At the r2SCAN level, Sr2Cu2Zn3 (C2/m) shows an interband ε2 (0.5 eV) of 69, an interband ε2 (0.75 eV) of 48, an interband ε2 (1 eV) of 37, an interband ε2 (1.25 eV) of 22, an interband ε2 (1.5 eV) of 14 and an interband ε2 (2 eV) of 9.3.